Formula	Space group	System	Method	Remark	Result
germanium	Fd$\bar{3}$m	nitrogen interstitial at the 90° Shockley partial, Burgers vector 1/6⟨112⟩, line along ⟨110⟩, glide plane (111), core structure: glide set, with the double-period reconstruction, one defect per 16.1 Å of line	dielectric-dependent r2SCAN hybrid on r2SCAN geometries	the same calculation in r2SCAN missed its lab check in Si; the core shifts or is rebuilt, so it depends on the defects' spacing; an electronic state is unsure	binding energy to the dislocation (positive if they attract, charge -1) 1.91 eV
gallium nitride	P6$_3$mc	Li_Ga at a c-type screw threading dislocation, Burgers vector [0001], line along [0001], lowest core structure found, one defect per 10.4 Å of line	r2SCAN	this method missed its lab check in Si	binding energy to the dislocation (positive if they attract, Fermi level 1.02 eV above the valence band) 3.67 eV; binding energy to the dislocation (positive if they attract, Fermi level 2.25 eV above the valence band) 1.43 eV
silicon	Fd$\bar{3}$m	Ag substituting for Si at the interstitial-type Frank partial, Burgers vector 1/3⟨111⟩, line along ⟨110⟩, fault plane (111), core structure: 5/7 ring, with every atom fourfold, one defect per 15.4 Å of line	HSE06 on r2SCAN geometries	the same calculation in r2SCAN missed its lab check	binding energy to the dislocation (positive if they attract, Fermi level 0.19 eV above the valence band) 2.02 eV; binding energy to the dislocation (positive if they attract, Fermi level 0.8 eV above the valence band) 2.61 eV
GaSb	F-43m	interstitial Cu at the Sb core of the 90° Shockley partial, Burgers vector 1/6⟨112⟩, line along ⟨110⟩, glide plane (111), core structure: glide set, with the double-period reconstruction, one defect per 17.3 Å of line	HSE06 on r2SCAN geometries	the same calculation in r2SCAN missed its lab check in Si; the core shifts or is rebuilt, so it depends on the defects' spacing; includes the potential of a charged line, which depends on the cell; an electronic state is unsure	binding energy to the dislocation (positive if they attract, Fermi level at mid-gap, charge -3 at the core and +1 in the bulk) 0.76 eV
SiC	F-43m	interstitial F at the perfect screw dislocation, Burgers vector 1/2⟨110⟩, line along ⟨110⟩, core structure: glide set, reconstructed with a double period, one defect per 12.3 Å of line	dielectric-dependent r2SCAN hybrid on r2SCAN geometries	the same calculation in r2SCAN missed its lab check in Si	binding energy to the dislocation (positive if they attract, charge +1) 6.28 eV
GaAs	F-43m	O on As's site at the As core of the perfect 60° dislocation, Burgers vector 1/2⟨110⟩, line along ⟨110⟩, glide plane (111), core structure: glide set, with a 5/7 ring and a single period, one defect per 16.0 Å of line	dielectric-dependent r2SCAN hybrid on r2SCAN geometries	the same calculation in r2SCAN missed its lab check in Si; the core shifts or is rebuilt, so it depends on the defects' spacing; includes the potential of a charged line, which depends on the cell	binding energy to the dislocation (positive if they attract, charge +1) 1.90 eV
Nb	Im-3m	P on Nb's site at the 1/2⟨111⟩ screw dislocation, Burgers vector 1/2⟨111⟩, line along ⟨111⟩, one defect per 8.5 Å of line	r2SCAN on PBEsol geometries	this method missed its lab check in other metals	binding energy to the dislocation (positive if they attract) 0.56 eV
carbon	Fd$\bar{3}$m	V_C at a 30° Shockley partial, Burgers vector 1/6⟨112⟩, line along ⟨110⟩, glide plane (111), core structure: glide set, with its core atoms paired along the line, one defect per 10.1 Å of line	r2SCAN	this method missed its lab check in Si	binding energy to the dislocation (positive if they attract, charge -1) 2.23 eV; binding energy to the dislocation (positive if they attract, charge +1) 2.41 eV; binding energy to the dislocation (positive if they attract, charge 0) 2.40 eV; binding energy to the dislocation (positive if they attract, charge -2) 2.91 eV
aluminum arsenide	F$\bar{4}$3m	Al-site As at the As core of the perfect 60° dislocation with a full lattice Burgers vector, Burgers vector 1/2⟨110⟩, line along ⟨110⟩, glide plane (111), core structure: glide set, with a 5/7 ring and a single period, one defect per 16.1 Å of line	HSE06 on r2SCAN geometries	the same calculation in r2SCAN missed its lab check in Si	binding energy to the dislocation (positive if they attract, charge 0) 0.87 eV
ZnSe	F-43m	Cu on Zn's site at the Zn core of the 30° Shockley partial, Burgers vector 1/6⟨112⟩, line along ⟨110⟩, glide plane (111), core structure: glide set, unreconstructed, one defect per 16.0 Å of line	dielectric-dependent r2SCAN hybrid on r2SCAN geometries	the same calculation in r2SCAN missed its lab check in Si; includes the potential of a charged line, which depends on the cell	binding energy to the dislocation (positive if they attract, charge -1) 0.92 eV
tungsten	Im$\bar{3}$m	substitutional Os on the W site at the 1/2⟨111⟩ 71° mixed dislocation, Burgers vector 1/2⟨111⟩, line along ⟨111⟩, glide plane (110), one defect per 8.2 Å of line	PBEsol	the same calculation in r2SCAN missed its lab check	binding energy to the dislocation (positive if they attract) 0.98 eV
molybdenum	Im$\bar{3}$m	S_Mo at a ⟨100⟩-type edge dislocation, Burgers vector ⟨100⟩, line along ⟨011⟩, glide plane (011), one defect per 8.9 Å of line	PBEsol	the same calculation in r2SCAN missed its lab check in other metals	binding energy to the dislocation (positive if they attract) 2.83 eV
indium phosphide	F$\bar{4}$3m	iron on the indium sublattice at the P-core 90° Shockley partial dislocation, Burgers vector 1/6⟨112⟩, line along ⟨110⟩, glide plane (111), core structure: glide set, with the double-period reconstruction, one defect per 16.7 Å of line	r2SCAN	this method missed its lab check in Si; includes the potential of a charged line, which depends on the cell	binding energy to the dislocation (positive if they attract, charge -1) 0.52 eV
zinc sulfide	F$\bar{4}$3m	S-on-Zn substitution in the S core of the 30° partial dislocation (Shockley type), Burgers vector 1/6⟨112⟩, line along ⟨110⟩, glide plane (111), core structure: glide set, unreconstructed, one defect per 15.2 Å of line	HSE06 on r2SCAN geometries	the same calculation in r2SCAN missed its lab check in Si; the clean core has a lower form, which was corrected for; the core shifts or is rebuilt, so it depends on the defects' spacing	binding energy to the dislocation (positive if they attract, charge 0) 1.33 eV; binding energy to the dislocation (positive if they attract, charge -2) 0.22 eV
titanium	P6$_3$/mmc	C in an interstitial site at an edge ⟨a⟩ dislocation on the prismatic plane, Burgers vector 1/3⟨11-20⟩, line along [0001], glide plane (1-100), one defect per 9.2 Å of line	RPBE on PBEsol geometries	the same calculation in r2SCAN missed its lab check in other metals	binding energy to the dislocation (positive if they attract) 0.15 eV
silver	Fm$\bar{3}$m	Ag-site S impurity at the edge dislocation (b = 1/2⟨110⟩), Burgers vector 1/2⟨110⟩, line along ⟨112⟩, glide plane (111), one defect per 9.9 Å of line	r2SCAN on PBEsol geometries	this method missed its lab check	binding energy to the dislocation (positive if they attract) 0.19 eV
aluminum antimonide	F$\bar{4}$3m	zinc interstitial at the Al-core 30-degree Shockley partial, Burgers vector 1/6⟨112⟩, line along ⟨110⟩, glide plane (111), core structure: glide set, with its core atoms paired along the line, one defect per 17.5 Å of line	HSE06 on r2SCAN geometries	the same calculation in r2SCAN missed its lab check in Si	binding energy to the dislocation (positive if they attract, Fermi level 0.28 eV above the valence band) 1.18 eV; binding energy to the dislocation (positive if they attract, Fermi level 1.35 eV above the valence band) 0.54 eV
gallium phosphide	F$\bar{4}$3m	interstitial Li at the P core of the 60° perfect dislocation, Burgers vector 1/2⟨110⟩, line along ⟨110⟩, glide plane (111), core structure: glide set, with a 5/7 ring and a single period, one defect per 15.4 Å of line	dielectric-dependent r2SCAN hybrid on r2SCAN geometries	the same calculation in r2SCAN missed its lab check in Si; includes the potential of a charged line, which depends on the cell	binding energy to the dislocation (positive if they attract, charge +1) 0.80 eV
Ta	Im-3m	interstitial He at the 1/2⟨111⟩ edge dislocation, Burgers vector 1/2⟨111⟩, line along ⟨112⟩, glide plane (110), one defect per 8.0 Å of line	RPBE on PBEsol geometries	the same calculation in r2SCAN missed its lab check	binding energy to the dislocation (positive if they attract) 0.72 eV
zinc oxide	P6$_3$mc	interstitial Na atom at a perfect basal ⟨a⟩ screw dislocation, Burgers vector 1/3⟨11-20⟩, line along ⟨11-20⟩, core structure: shuffle set, in the middle of a six-membered ring, one defect per 12.9 Å of line	dielectric-dependent r2SCAN hybrid on r2SCAN geometries	the same calculation in r2SCAN missed its lab check in Si	binding energy to the dislocation (positive if they attract, charge +1) 0.34 eV
platinum	Fm$\bar{3}$m	Pt-site Zn impurity at the edge dislocation (b = 1/2⟨110⟩), Burgers vector 1/2⟨110⟩, line along ⟨112⟩, glide plane (111), one defect per 9.6 Å of line	r2SCAN on PBEsol geometries	this method missed its lab check in other metals	binding energy to the dislocation (positive if they attract) 0.02 eV